Calculated properties

Na3La2CeS6 in C2/m
functional: r2SCAN+rVV10
occupation n_5d per La atom: 1.7
occupation n_4f per La atom: 0.2
occupied La 4f band center relative to the valence band maximum: -2.60 eV
occupation n_5d per Ce atom: 1.7
occupation n_4f per Ce atom: 1.2
occupied Ce 4f band center relative to the valence band maximum: -0.31 eV

Ba2Sn4Bi5 in C2/m
functional: r2SCAN+rVV10
occupation n_5p per Ba atom: 6.0
barycentre of the filled part of the Ba 5p band referenced to the Fermi energy: -14.22 eV
occupation n_5s per Sn atom: 1.7
barycentre of the filled part of the Sn 5s band referenced to the Fermi energy: -6.90 eV
occupation n_5p per Sn atom: 2.7
barycentre of the filled part of the Sn 5p band referenced to the Fermi energy: -2.61 eV

YZnCl5 in C2/c
functional: r2SCAN+rVV10
occupation n_4d per Y atom: 1.6
occupation n_3d per Zn atom: 10
occupied Zn 3d band center relative to the valence band maximum: -4.82 eV
occupation n_3p per Cl atom: 5.5
occupied Cl 3p band center relative to the valence band maximum: -1.31 eV

Ra3SiO5 in I4/mcm
functional: DFT-r2SCAN
occupation n_3p per Si atom: 0.9
occupied Si 3p band center relative to the valence band maximum: -4.27 eV
occupation n_2p per O atom: 5.3
occupied O 2p band center relative to the valence band maximum: -2.42 eV

VWB2 in Pmc2_1
functional: DFT-r2SCAN
occupation n_3d per V atom: 3.9
barycentre of the filled part of the V 3d band referenced to the Fermi energy: -2.96 eV
occupation n_5d per W atom: 4.9
barycentre of the filled part of the W 5d band referenced to the Fermi energy: -4.12 eV
occupation n_2p per B atom: 2.6
barycentre of the filled part of the B 2p band referenced to the Fermi energy: -5.49 eV

FeZr6Cl15 in Im-3m
functional: r2SCAN+rVV10
occupation n_3d per Fe atom: 6.9
occupied Fe 3d band center relative to the valence band maximum: -1.67 eV
occupation n_4d per Zr atom: 2.7
occupation n_3p per Cl atom: 5.4
occupied Cl 3p band center relative to the valence band maximum: -4.13 eV

TaCo4Al3 in I4/mmm
functional: DFT-r2SCAN
occupation n_5d per Ta atom: 4.1
barycentre of the filled part of the Ta 5d band referenced to the Fermi energy: -3.27 eV
occupation n_3d per Co atom: 8.0
barycentre of the filled part of the Co 3d band referenced to the Fermi energy: -2.02 eV
occupation n_3p per Al atom: 2.4
barycentre of the filled part of the Al 3p band referenced to the Fermi energy: -4.00 eV

NiIrSn2 in Pnnm
functional: DFT-r2SCAN
occupation n_3d per Ni atom: 8.9
barycentre of the filled part of the Ni 3d band referenced to the Fermi energy: -1.71 eV
occupation n_5d per Ir atom: 8.2
barycentre of the filled part of the Ir 5d band referenced to the Fermi energy: -2.79 eV
occupation n_5s per Sn atom: 1.5
barycentre of the filled part of the Sn 5s band referenced to the Fermi energy: -7.60 eV

CuAuGa in I4mm
functional: DFT-r2SCAN
occupation n_3d per Cu atom: 9.8
barycentre of the filled part of the Cu 3d band referenced to the Fermi energy: -2.96 eV
occupation n_5d per Au atom: 9.6
barycentre of the filled part of the Au 5d band referenced to the Fermi energy: -5.35 eV
occupation n_4s per Ga atom: 1.4
barycentre of the filled part of the Ga 4s band referenced to the Fermi energy: -6.66 eV

SrBiSe3 in C2/m
functional: r2SCAN+rVV10
occupation n_6s per Bi atom: 1.9
occupied Bi 6s band center relative to the valence band maximum: -10.34 eV
occupation n_6p per Bi atom: 2.3
occupation n_4p per Se atom: 4.8
occupied Se 4p band center relative to the valence band maximum: -2.11 eV

C20H34N6NiO4 in P-1
functional: r2SCAN+rVV10
occupation n_2p per C atom: 2.7
occupied C 2p band center relative to the valence band maximum: -6.56 eV
occupation n_2p per O atom: 4.7
occupied O 2p band center relative to the valence band maximum: -4.48 eV

C8H8INO in P21/c
functional: r2SCAN+rVV10
occupation n_2p per N atom: 3.7
occupied N 2p band center relative to the valence band maximum: -6.04 eV
occupation n_5p per I atom: 4.9
occupied I 5p band center relative to the valence band maximum: -1.69 eV

LaGa2Br5 in C2/c
functional: r2SCAN+rVV10
occupation n_4p per Br atom: 5.3
occupied Br 4p band center relative to the valence band maximum: -2.60 eV

BaHgGa2Br8 in R-3
functional: r2SCAN+rVV10
occupation n_4p per Ga atom: 1.6
occupation n_4p per Br atom: 5.4
occupied Br 4p band center relative to the valence band maximum: -2.82 eV

Cs2PdTeS in Imm2
functional: r2SCAN+rVV10
occupation n_5p per Te atom: 4.7
occupied Te 5p band center relative to the valence band maximum: -2.01 eV
occupation n_3p per S atom: 5.0
occupied S 3p band center relative to the valence band maximum: -2.15 eV

Ca2Au3Al in Cm
functional: DFT-r2SCAN
occupation n_5d per Au atom: 9.8
barycentre of the filled part of the Au 5d band referenced to the Fermi energy: -4.84 eV
occupation n_3p per Al atom: 2.8
barycentre of the filled part of the Al 3p band referenced to the Fermi energy: -2.81 eV